DFT results

According to rev-vdW-DF2, Pt3NbS8 (P-3m1) (+2.4% equibiaxial strain in (0001)) has a volume of 19.0 Å³/atom.